We ran r²SCAN on r²SCAN+rVV10 geometries on a slab model of the monoclinic Hf0.5Zr0.5O2 (-111) surface (P21/c, free-standing, 6 cation layers) (Hf and Zr in alternate planes, bare, doped with 1 Si for Hf per 44 Å² cell, dopants in the outermost cation layer) (remark: the same calculation in r2SCAN+rVV10 missed its lab check) and found that its silicon segregation energy ΔE_seg (zero at the film center, negative = more stable) is -1.113 eV per Si.

We ran ωB97M-V//r²SCAN+rVV10 on the reaction [C4H10O3P]* + Mo(CO)6 → [C4H10O3P]Mo(CO)5* + CO at a full inhibitor layer of butylphosphonic acid (bound by BuPO3H2 + OH* → PC4H10O3* + H2O; 5.4 per nm²), less one molecule per cell, on a-Al2O3 slab with 7.2 surface OH per nm² (slab cell with a surface area of 1.11 nm²) (remark: not checked against measurements; one patch of a glass that a learned potential made; the reference layer relaxed to a lower form; the slab has a lower form) and found that its ΔE, separated reactants → adsorbed products is 1.02 eV and its overall reaction energy, separated reactants to separated products is 1.01 eV.

When the initially bare GaAs(110) surface at HF coverage of 6.7 nm⁻² (A = 1.35 nm² per surface cell) is calculated with HSE06//r²SCAN+rVV10 (remark: r2SCAN+rVV10 missed its lab check on level shifts), the vacuum level shift relative to the unmodified surface, referenced to the electrostatic potential deep in the slab is 1.60 eV.

When an O atom (neighbours Ga at 1.84 Å (which has 4 O), Ga at 1.86 Å (4 O), Zn at 2.07 Å (5 O); H at 2.27 Å; 2.27 Å from the defect) at interstitial H (charge -1; as H on metal; nearest metals In at 1.8 Å, Ga at 1.9 Å, Ga at 2.5 Å, Ga at 2.8 Å and In at 3.8 Å) in amorphous InGaZnO4 generated with a cooling rate of 3 K/ps is calculated with LAK on r²SCAN geometries (remark: such values missed their lab check; a learned potential made the glass; usually not the lowest form at this charge; includes a lasting rearrangement of the glass), the C_Q(¹⁷O) is -3.48 MHz and the electric-field-gradient (EFG) asymmetry η is 0.67.

When Mo3B2 (P4/mbm) is calculated with HSE06 (remark: not checked against measurements), the product of bulk resistivity and electron mean free path for current along a, with constant mean free path is 8.33 ×10⁻¹⁶ Ω m², the ρ₀λ product along c (constant mean free path approximation) is 10.1 ×10⁻¹⁶ Ω m² and the ρλ averaged over directions at constant λ is 8.84 ×10⁻¹⁶ Ω m².

We ran harmonic transition-state theory on r²SCAN+rVV10//rev-vdW-DF2 on SiCl* + H* → HCl* + Si* on the Ni-terminated δ-Ni2Si(100) surface (b < a < c) (remark: the same calculation in rev-vdW-DF2 missed its lab check on barriers; the surface itself rearranges) and found that its base-10 logarithm of the per-site reverse rate constant in s⁻¹ at 300 °C and unit coverages is 9.1.

When randomly distributed Si_Ta substitutional defects in Ta (Im-3m) (3.0 defects per 100 lattice sites, static lattice, directionally averaged) is calculated with LDA + Kubo-Greenwood on PBEsol geometries (remark: not checked against measurements), the electrical resistivity in the T → 0 limit is 15.6 μΩ cm and the specific residual resistivity of the defects ρ0/c is 5.2 μΩ cm per % of sites.

We ran r2SCAN on the Cu adatom on fcc Cu(311) (ideal cut) (remark: not checked against measurements) and found that its harmonic TST attempt frequency for the [0-11] hop is 6.3 THz and its TS imaginary frequency, magnitude, [0-11] direction is 1.1 THz.

We ran r²SCAN ΔSCF on a Ti atom (bonded to 2 O at 1.92 to 2.60 Å and 3 N at 2.03 to 2.04 Å; in the electrode's outer plane that the polarization points away from) in a stack of orthorhombic Hf0.5Zr0.5O2 between TiN(111) electrodes with 5.6 more O per nm² (remark: atoms' shifts narrowly missed their lab check; one small model of the interface; the oxide has a head-to-head domain wall) and found that its Ti 2p3/2 core-electron binding energy (CEBE) from the Fermi level, with one-line calibration to experiment is 454.83 eV and its Ti 2p CLS vs. mean BE inside the electrode is -0.32 eV.

We ran r²SCAN+rVV10 on rescaled rev-vdW-DF2 geometries on Mo/Si-terminated tetragonal MoSi2(110) with one Si atom 2.3 Å below the surface replaced by N (N moves off-site on relaxation) (remark: the same calculation in rev-vdW-DF2 missed its lab check on pure metals) and found that its substitutional incorporation energy (N source: gaseous NH3 minus 3/2 H2, Si sink: crystalline Si) is 3.84 eV and its E_segr from a like site at 4.5 Å depth to this site (negative if exothermic) is -0.38 eV.

When gaseous Bi(SiH3)3 is calculated with PBE0-D3(BJ), the dipole moment of the molecule, μ is 0.81 D, the HOMO eigenvalue is -7.23 eV, the calculated ΔE_HOMO-LUMO is 6.44 eV, the zero-point energy (ZPE) is 193.5 kJ/mol, the absolute entropy at 298 K (standard state) is 425 J/(mol K) and the ω of the strongest IR band (harmonic) is 835 cm-1.

We ran r2SCAN on an H atom (neighbours Zn at 2.08 Å (which has 3 O); nearest O at 2.37 and 2.62 Å; H at 0.764 Å) at an O vacancy holding two H (charge +1; as H2; the missing O was bonded to 2 Ga and 2 Zn; nearest metals Ga at 1.9 Å, Zn at 2.4 Å, Zn at 3.0 Å, Zn at 3.0 Å and Ga at 3.1 Å) in amorphous Ga-Zn oxide (Ga:Zn = 1:1) (remark: not checked against measurements; a learned potential made the glass; this form is never the stable one in HSE06) and found that its isotropic hyperfine constant A_iso of ¹H is 52.8 MHz, its ¹H hyperfine interaction along the principal axis of weakest coupling is 51.2 MHz, its ¹H HFCC (intermediate-magnitude principal component) is 51.8 MHz and its ¹H A-tensor principal value (largest by absolute value) is 55.4 MHz.

We ran one-shot HSE06 on r²SCAN+rVV10 orbitals and geometries on a slab model of the antipolar orthorhombic Pbca Hf0.5Zr0.5O2 (100) surface (free-standing, 12 cation layers) (bare slab with cations ordered in alternating Hf and Zr planes, Miller indices for a 10.0 × 5.2 × 5.1 Å cell) (remark: not checked against measurements; the k-mesh can miss a band edge) and found that its mean electron affinity χ of the two faces, referenced to the bulk conduction band minimum is 2.84 eV.

We ran RPBE on r²SCAN geometries on dissolved Al in Nb4N3 (I4/mmm) (rich limits set by the pure elements or spontaneous vacancies, ignoring other compounds) (remark: not checked against measurements) and found that its activation energy for interstitial diffusion at equilibrium under Nb-rich conditions, referenced to the most stable site is 6.76 eV and its activation energy for interstitial diffusion at equilibrium under N-rich conditions, referenced to the most stable site is 8.13 eV.

When Hf(NEt2)4 adsorbed on amorphous SiO2 with 4.1 OH per nm² (molecularly adsorbed at 0.34 per nm²) is calculated with r²SCAN+rVV10 in VASP (remark: this method missed its lab check; one small patch, and a learned potential made the glass; the surface is metastable, as it has a lower form; at best metastable, as a reacted form is lower in r2SCAN+rVV10), the adsorption energy, negative when adsorption is favourable is -1.40 eV.

We ran harmonic transition-state theory on RPBE//rev-vdW-DF2 on the dissociation of adsorbed Mo(C2H5)F into adsorbed Mo(C2H5) and F on Mo(110) and found that its log10 of the forward rate constant in s⁻¹ at 200 °C is 5.4, its log10 of the forward rate constant in s⁻¹ at 300 °C is 6.7, its log10 of the forward rate constant in s⁻¹ at 400 °C is 7.6 and its base-10 logarithm of the per-site reverse rate constant in s⁻¹ at 300 °C and unit coverages is 11.7.

When the gas-phase ion-pair formation e⁻ + GeMe2(vinyl) → GeMe2⁺ + C2H3⁻ + e⁻ is calculated with PBE0-D3(BJ)//ωB97X-D3(BJ) (remark: not checked against measurements), the thermodynamic threshold energy at 0 K is 9.73 eV.

When the CHF + F channel of gas-phase CHF2 dissociation is calculated with PBE0-D3(BJ)//ωB97X-D3(BJ) (remark: not checked against measurements), the bond strength (BDE, 0 K) is 5.10 eV.

We ran HSE06 on r²SCAN+rVV10 geometries on vacancy-compensated La-doped Hf0.5Zr0.5O2 in the antipolar Pbca structure, 6.25% La on cation sites, 1.56% V_O on O sites (epitaxially strained to the (111) plane of the polar phase at -3% biaxial strain, in its own lowest-energy orientation, single Hf15Zr15La2O63 SQS) (remark: not checked against measurements) and found that its energy above the polar Pca2_1 film is 7.5 meV per formula unit.

We ran ωB97M-V//ωB97X-D3(BJ) on gaseous FeOCl⁺ (cation of: chlorooxoiron) and found that its spin multiplicity of the ground state is 5.

We ran B2GP-PLYP-D3(BJ)//ωB97X-D3(BJ) on the gas-phase dissociative ionization e⁻ + Ge(OH)(Me-amd) → Ge(OH) + Me-amd⁺ (rearranged) + 2 e⁻ (Me-amd: N,N'-dimethylacetamidinato) (remark: not checked against measurements) and found that its thermodynamic threshold energy at 0 K is 11.92 eV.

When the SiOCH(CH2N(CH3)2)(CH3) adsorbate on the Ni(111) slab is calculated with rev-vdW-DF2 (remark: this method missed its lab check), the formation energy relative to CH4(g), NH3(g), H2O(g), SiH4(g) and H2(g) is 1.82 eV.

We ran LAK + Boltzmann transport with a constant mean free path on tetragonal Mo5Si3 (I4/mcm) (r2SCAN structure) (remark: not checked against measurements) and found that its transverse orbital magnetoresistance ratio averaged over three axes for field times mean free path of 100 T nm is 2.1 %, its transverse orbital magnetoresistance ratio averaged over three axes for field times mean free path of 1000 T nm is 53 %, its orbital Δρ/ρ (B ∥ I, three-axis average, Bℓ = 100 T nm) is 1.0 % and its orbital Δρ/ρ (B ∥ I, three-axis average, Bℓ = 1000 T nm) is 16 %.

We ran LC-ωPBE-D3(BJ)/SMD//B3LYP-D4 on the aqueous cleavage of the Si-N bond of SiF2-NH in the ring SiF2NH(SiH2NH)2 (a cluster model of silicon nitride) by OH⁻ (3 further explicit waters, etchant at 1 mol/L, associative path) (remark: this method missed its lab check; in ωB97M-V/SMD it lies below a neighboring minimum, so is no barrier from that side) and found that its G(TS3, Si-N breaking + H transfer) − G(separated reactants) at 25 °C is 7.6 kJ/mol.